DFT results

cubic VGe (space group P2_13, cubic), (001) surface plane, 4.8 Å film / rMS-RPBEl (remark: doubtful: it includes the strain energy of another functional's geometry) / surface energy: 1.6 J/m²
monoclinic ordered PtS1.5Te0.5 (space group Pm, monoclinic) / LDA / density of states within about 0.4 eV of the Fermi level: 0.221 states/eV per atom
orthorhombic LaYSc2O6 (space group Pmn2_1, orthorhombic), (010) surface plane, 11.5 Å film / HISS+SOC (remark: doubtful: it includes the strain energy of another functional's geometry) / surface energy: 1.3 J/m²
hexagonal Nb4AlSiC2 (space group P-6m2, hexagonal), (11-20) surface plane, 4.7 Å film / HSE / density of states within about 0.2 eV of the Fermi level: 0.310 states/eV per atom
monoclinic NbMo2Al8 (space group C2/m, monoclinic), (100) surface plane, 13.6 Å film / HSE12s / work function: 3.7 eV
BeCu2Br4 (space group I-42m) / GW (G0W0 from r2SCAN) / calculated widest gap near the Fermi level: 3.418 eV / calculated gap between filled and empty levels: 3.418 eV
Ba3Ru2O7 (space group I4/mmm) / HSE / density of states within about 0.4 eV of the Fermi level: 0.169 states/eV per atom / spin polarisation near the Fermi level: -92.34 % / largest spin moment on one atom: 1.262 μB
VSn2 (space group I4/mcm) / r²SCAN / density of states within about 0.2 eV of the Fermi level: 0.685 states/eV per atom